slab model of the tetragonal ZrO<sub>2</sub> (101) surface (P42/nmc, free-standing, 6 cation layers), indexed on a 3.6 × 3.6 × 5.2 Å cell, bare, doped with 1 N for O and 1 F for O per 45 Å² cell, dopants in the outermost cation layer
functional: LDA on r²SCAN+rVV10 geometries
remark: not checked against measurements
solution energy of N taking up HF and NH<sub>3</sub> and giving off H<sub>2</sub>O: 0.880 eV per N
doping-induced change in the vacuum level difference (dopant-side surface minus opposite surface): -0.21 eV